DFT results

We ran r²SCAN on Ga₂Ir₂BaB in P4/mmm and found that its Ba 5d projected DOS at the Fermi level (states/eV per Ba atom) is 0.32, its Ir 5d projected DOS at the Fermi level (states/eV per Ir atom) is 0.55, its Ga 4s projected DOS at the Fermi level (states/eV per Ga atom) is 0.098, its Ga 4p projected DOS at the Fermi level (states/eV per Ga atom) is 0.25 and its B 2p projected DOS at the Fermi level (states/eV per B atom) is 0.16.
We ran r²SCAN on PtRuNi₆ in P4/mmm and found that its Ni 3d projected DOS at the Fermi level (states/eV per Ni atom) is 1.03, its Ru 4d projected DOS at the Fermi level (states/eV per Ru atom) is 0.62 and its Pt 5d projected DOS at the Fermi level (states/eV per Pt atom) is 0.81.
We ran r²SCAN on Co₆TaHf₅ in Immm and found that its Hf 5d projected DOS at the Fermi level (states/eV per Hf atom) is 0.56, its Ta 5d projected DOS at the Fermi level (states/eV per Ta atom) is 1.24 and its Co 3d projected DOS at the Fermi level (states/eV per Co atom) is 0.20.
We ran r²SCAN on Al₃Ta₂ in Fdd2 and found that its Ta 5d projected DOS at the Fermi level (states/eV per Ta atom) is 0.96 and its Al 3p projected DOS at the Fermi level (states/eV per Al atom) is 0.15.
When CaMgAu6 in Pmm2 is calculated with r²SCAN, the Ca 3d projected DOS at the Fermi level (states/eV per Ca atom) is 0.30 and the Au 5d projected DOS at the Fermi level (states/eV per Au atom) is 0.061.
We ran r²SCAN on WV₁₄Zr in Cmmm and found that its Zr 4d projected DOS at the Fermi level (states/eV per Zr atom) is 0.74, its V 3d projected DOS at the Fermi level (states/eV per V atom) is 1.05 and its W 5d projected DOS at the Fermi level (states/eV per W atom) is 0.55.
We ran r²SCAN on BiAuPd₆ in P4/mmm and found that its Pd 4d projected DOS at the Fermi level (states/eV per Pd atom) is 0.70, its Au 5d projected DOS at the Fermi level (states/eV per Au atom) is 0.20, its Bi 6s projected DOS at the Fermi level (states/eV per Bi atom) is 0.13 and its Bi 6p projected DOS at the Fermi level (states/eV per Bi atom) is 0.23.
We ran r2SCAN+rVV10 on UAg₂Na₂Te₄ in C2/m and found that its Ag 4d projected DOS at the Fermi level (states/eV per Ag atom) is 0.016, its U 6d projected DOS at the Fermi level (states/eV per U atom) is 0.046, its U 5f projected DOS at the Fermi level (states/eV per U atom) is 1.69, its Te 5s projected DOS at the Fermi level (states/eV per Te atom) is 0.002 and its Te 5p projected DOS at the Fermi level (states/eV per Te atom) is 0.12.
We ran r2SCAN+rVV10 on La2YMgN in P4/mmm and found that its La 5d projected DOS at the Fermi level (states/eV per La atom) is 1.29, its La 4f projected DOS at the Fermi level (states/eV per La atom) is 0.077, its Y 4d projected DOS at the Fermi level (states/eV per Y atom) is 0.83 and its N 2p projected DOS at the Fermi level (states/eV per N atom) is 0.045.
When Zr2FeZn in P4/mmm is calculated with r²SCAN, the Zr 4d projected DOS at the Fermi level (states/eV per Zr atom) is 0.55, the Fe 3d projected DOS at the Fermi level (states/eV per Fe atom) is 0.64 and the Zn 3d projected DOS at the Fermi level (states/eV per Zn atom) is 0.013.
When MoPt2-type CrNi2 in Immm is calculated with r²SCAN, the Cr 3d projected DOS at the Fermi level (states/eV per Cr atom) is 0.88 and the Ni 3d projected DOS at the Fermi level (states/eV per Ni atom) is 0.84.
When Ag₃Mg₆La₂ in P6̄2m is calculated with r²SCAN, the La 5d projected DOS at the Fermi level (states/eV per La atom) is 2.10, the La 4f projected DOS at the Fermi level (states/eV per La atom) is 0.14 and the Ag 4d projected DOS at the Fermi level (states/eV per Ag atom) is 0.051.
When Zn₄Ag₂La in I4/mmm is calculated with r²SCAN, the La 5d projected DOS at the Fermi level (states/eV per La atom) is 0.65, the La 4f projected DOS at the Fermi level (states/eV per La atom) is 0.12, the Ag 4d projected DOS at the Fermi level (states/eV per Ag atom) is 0.041 and the Zn 3d projected DOS at the Fermi level (states/eV per Zn atom) is 0.005.
When BiSrSb₂ in P4/mmm is calculated with r2SCAN+rVV10, the Sr 4d projected DOS at the Fermi level (states/eV per Sr atom) is 0.23, the Bi 6s projected DOS at the Fermi level (states/eV per Bi atom) is 0.034, the Bi 6p projected DOS at the Fermi level (states/eV per Bi atom) is 0.51, the Sb 5s projected DOS at the Fermi level (states/eV per Sb atom) is 0.048 and the Sb 5p projected DOS at the Fermi level (states/eV per Sb atom) is 0.50.
When Mn₄ZrYGe₄ in P4/mmm is calculated with r²SCAN, the Y 4d projected DOS at the Fermi level (states/eV per Y atom) is 1.14, the Zr 4d projected DOS at the Fermi level (states/eV per Zr atom) is 0.40, the Mn 3d projected DOS at the Fermi level (states/eV per Mn atom) is 0.59, the Ge 4s projected DOS at the Fermi level (states/eV per Ge atom) is 0.020 and the Ge 4p projected DOS at the Fermi level (states/eV per Ge atom) is 0.13.
When Ru₆VTa₅ in Immm is calculated with r²SCAN, the Ta 5d projected DOS at the Fermi level (states/eV per Ta atom) is 0.48, the V 3d projected DOS at the Fermi level (states/eV per V atom) is 1.06 and the Ru 4d projected DOS at the Fermi level (states/eV per Ru atom) is 0.44.
We ran r²SCAN on Mg6Rh2Ag in P-3m1 and found that its Rh 4d projected DOS at the Fermi level (states/eV per Rh atom) is 0.69 and its Ag 4d projected DOS at the Fermi level (states/eV per Ag atom) is 0.050.
We ran r²SCAN on Ni₆Ca₂GeC in R3̄m and found that its Ca 3d projected DOS at the Fermi level (states/eV per Ca atom) is 0.15, its Ni 3d projected DOS at the Fermi level (states/eV per Ni atom) is 0.44, its Ge 4s projected DOS at the Fermi level (states/eV per Ge atom) is 0.008, its Ge 4p projected DOS at the Fermi level (states/eV per Ge atom) is 0.44 and its C 2p projected DOS at the Fermi level (states/eV per C atom) is 0.15.
We ran r²SCAN on InAuNi₂ in P4/mmm and found that its Ni 3d projected DOS at the Fermi level (states/eV per Ni atom) is 0.29, its Au 5d projected DOS at the Fermi level (states/eV per Au atom) is 0.046, its In 5s projected DOS at the Fermi level (states/eV per In atom) is 0.078 and its In 5p projected DOS at the Fermi level (states/eV per In atom) is 0.14.
When RhNiLa in P6̄m2 is calculated with r²SCAN, the La 5d projected DOS at the Fermi level (states/eV per La atom) is 0.081, the La 4f projected DOS at the Fermi level (states/eV per La atom) is 0.023, the Ni 3d projected DOS at the Fermi level (states/eV per Ni atom) is 0.15 and the Rh 4d projected DOS at the Fermi level (states/eV per Rh atom) is 0.18.
When Zr3TaN4 in R-3m is calculated with r²SCAN, the Zr 4d projected DOS at the Fermi level (states/eV per Zr atom) is 0.51, the Ta 5d projected DOS at the Fermi level (states/eV per Ta atom) is 0.60 and the N 2p projected DOS at the Fermi level (states/eV per N atom) is 0.12.
When La2Ni4AlGe3 in P-4m2 is calculated with r²SCAN, the La 5d projected DOS at the Fermi level (states/eV per La atom) is 0.77, the La 4f projected DOS at the Fermi level (states/eV per La atom) is 0.077, the Ni 3d projected DOS at the Fermi level (states/eV per Ni atom) is 0.68, the Al 3p projected DOS at the Fermi level (states/eV per Al atom) is 0.54, the Ge 4s projected DOS at the Fermi level (states/eV per Ge atom) is 0.024 and the Ge 4p projected DOS at the Fermi level (states/eV per Ge atom) is 0.46.
We ran r2SCAN+rVV10 on Bi₂Sc₄SbTe in P2/m and found that its Sc 3d projected DOS at the Fermi level (states/eV per Sc atom) is 0.51, its Bi 6s projected DOS at the Fermi level (states/eV per Bi atom) is 0.002, its Bi 6p projected DOS at the Fermi level (states/eV per Bi atom) is 0.070, its Sb 5s projected DOS at the Fermi level (states/eV per Sb atom) is 0.002, its Sb 5p projected DOS at the Fermi level (states/eV per Sb atom) is 0.058 and its Te 5s projected DOS at the Fermi level (states/eV per Te atom) is 0.003.
When IrRhCo₂ in I4̄m2 is calculated with r²SCAN, the Co 3d projected DOS at the Fermi level (states/eV per Co atom) is 1.00, the Rh 4d projected DOS at the Fermi level (states/eV per Rh atom) is 1.08 and the Ir 5d projected DOS at the Fermi level (states/eV per Ir atom) is 1.21.